When an In atom (bonded to 5 O; 3.95 Å from the defect) at an O vacancy holding two H (charge 0; as two H on metals; the missing O was bonded to 1 In and 3 Zn; nearest metals Zn at 1.9 Å, In at 2.0 Å, Zn at 2.1 Å, Zn at 2.9 Å and Zn at 3.1 Å) in a-InGaZnO₄ at a low density of 4.75 g/cm³ is calculated with HSE06 on r2SCAN geometries (remark: such values missed their lab check, which had only other elements; a learned potential made the glass), the quadrupole coupling C_Q of ¹¹⁵In is -146 MHz.